KI (Pm-3m)
functional: PBE
density: 3.362 g/cm³
mean distance to the nearest neighbour: 3.762 Å
lattice constant a: 4.345 Å
mean distance from the K site to its 8 nearest neighbours: 3.762 Å
experimental value: KI (B1, Fm-3m): density 3.126 g/cm³